Simulation summary

## C_Si near the 4H-SiC(11̄00)/SiO₂ interface, 4H-SiC, 0.3 Å in from interface 2, bonding 3 C + 1 O
HISS results
remark: one site in one model; includes a wider rearrangement of the stack; the same calculation in HSE06 missed its lab check
transition level above valence band of 4H-SiC (+2/0): 0.90 eV